Neutral antisite arsenic on the phosphorus sublattice (AsP) (site 3 of 4) in rhombohedral InGa3P2As2 [R3m] (cell size N_atoms = 48) was studied in r2SCAN meta-GGA, where its average outward relaxation of the first-neighbor shell around the defect equals 0.061 Å and its maximum atomic displacement in the host lattice equals 0.062 Å.
Within HSE12, the (010) surface plane of monoclinic Sr2GaSbP [P21/m] (slab thickness = 4.4 Å) (remark: doubtful: this k-mesh is coarse for a metal) is found to have an IP of 3.56 eV.